First-principles data

* reaction Al(CH3CH(CH2)CH3)2* + Co(tmeda)Cl2* → Al(CH3CH(CH2)CH3)2Cl* + Co(tmeda)Cl* on Al/Co-terminated CoAl(110), tmeda: tetramethylethylenediamine: harmonic transition-state theory on r2SCAN+rVV10//rev-vdW-DF2 (remark: the same calculation in rev-vdW-DF2 missed its lab check on barriers; the energy of spin polarization is rev-vdW-DF2's; close to its periodic image, so may depend on the cell's size; no saddle, as the path falls straight to the products; the slab's lower magnetic state isn't used) lg(k_f/s⁻¹) at 200 °C, site-normalised, unit coverages 13.0, lg(k_f/s⁻¹) at 300 °C, site-normalised, unit coverages 13.1, lg(k_f/s⁻¹) at 400 °C, site-normalised, unit coverages 13.1, common logarithm of the rate constant of the back reaction in s⁻¹ per site, at 300 °C and unit coverages 7.1
* Mo(NH3)Cl3* decomposition to Mo(NH3)Cl2* + Cl* over Mo/N-terminated β-Mo2N(001): harmonic transition-state theory on optB88-vdW//rev-vdW-DF2 (remark: the same calculation in rev-vdW-DF2 missed its lab check on barriers) log10 k_f(200 °C) in s⁻¹ 12.4, log10 k_f(300 °C) in s⁻¹ 12.4, log10 k_f(400 °C) in s⁻¹ 12.4, common logarithm of the rate constant of the back reaction in s⁻¹ per site, at 300 °C and unit coverages 10.1
* CH3C(O)CHC(CH2)O ligand transfer from adsorbed Ru(CH3C(O)CHC(CH2)O)(acac) to the Ru(0001) surface leaving adsorbed Ru(acac), acac: acetylacetonate: harmonic transition-state theory on rev-vdW-DF2 (remark: this method missed its lab check on barriers; the barrier may be too low, as DFT didn't follow the whole path; DFT didn't follow the whole path; an earlier saddle may be higher) log10 k_f(200 °C) in s⁻¹ 0.2, log10 k_f(300 °C) in s⁻¹ 2.5, log10 k_f(400 °C) in s⁻¹ 4.1, common logarithm of the rate constant of the back reaction in s⁻¹ per site, at 300 °C and unit coverages 3.5
* CHCHCHCHCHCHCCH* + O* -> CHCHCHCHCHCHCC* + OH* on Cu (111): harmonic transition-state theory on RPBE//rev-vdW-DF2 (remark: close to its periodic image, so may depend on the cell's size) lg(k_f/s⁻¹) at 200 °C, site-normalised, unit coverages 6.9, lg(k_f/s⁻¹) at 300 °C, site-normalised, unit coverages 8.1, lg(k_f/s⁻¹) at 400 °C, site-normalised, unit coverages 8.9, common logarithm of the rate constant of the back reaction in s⁻¹ per site, at 300 °C and unit coverages 6.1
* CH3C(CH)NCCH3* dissociation to CH3C(CH)N* + CH3C* on CoSi2(111)-Si: harmonic transition-state theory on rev-vdW-DF2 (remark: this method missed its lab check on barriers) log10 k_f(200 °C) in s⁻¹ 3.9, log10 k_f(300 °C) in s⁻¹ 5.6, log10 k_f(400 °C) in s⁻¹ 6.8, common logarithm of the rate constant of the back reaction in s⁻¹ per site, at 300 °C and unit coverages 6.5
* the reaction CH2CCH2* → CH2CCH* + H* on Si-terminated MnP-type RhSi(011) (axes b < a < c): harmonic transition-state theory on RPBE//rev-vdW-DF2 log10 k_f(200 °C) in s⁻¹ 1.8, log10 k_f(300 °C) in s⁻¹ 3.9, log10 k_f(400 °C) in s⁻¹ 5.3, common logarithm of the rate constant of the back reaction in s⁻¹ per site, at 300 °C and unit coverages 7.0, reactive sticking coefficient at 300 °C (log10) -6.7
* dissociation of adsorbed SiHI2 into SiHI* and I* on Si-terminated t-WSi2(112) (tetragonal): harmonic transition-state theory on optB88-vdW//rev-vdW-DF2 (remark: the same calculation in rev-vdW-DF2 missed its lab check on barriers; the path may rise further; only an estimate, as no saddle converged) log10 k_f(200 °C) in s⁻¹ 7.3, log10 k_f(300 °C) in s⁻¹ 8.2, log10 k_f(400 °C) in s⁻¹ 8.8, common logarithm of the rate constant of the back reaction in s⁻¹ per site, at 300 °C and unit coverages 4.1
* CH3F* dissociation to CH3* + F* at the (110) surface of tungsten: harmonic transition-state theory on RPBE//rev-vdW-DF2 log10 k_f(200 °C) in s⁻¹ 5.0, log10 k_f(300 °C) in s⁻¹ 6.4, log10 k_f(400 °C) in s⁻¹ 7.5, common logarithm of the rate constant of the back reaction in s⁻¹ per site, at 300 °C and unit coverages -9.6, reactive sticking coefficient at 300 °C (log10) -9.6